Simulation summary

regular Si–Si bond near the relaxed Si0.5Ge0.5(001)/SiO2 interface, 0.7 Å into the Si0.5Ge0.5 from interface 2, total charge 0, reaction: Si-Si + H2 → Si-H + H-Si / RPBE (remark: one path at one site in one model; not checked against measurements) / energy of the initial state with respect to the neutral site plus free H2: 0.61 eV / energy at the top of the minimum-energy path relative to the unreacted neutral site and isolated H2: 2.51 eV / energy of the final state with respect to the neutral site plus free H2: 1.57 eV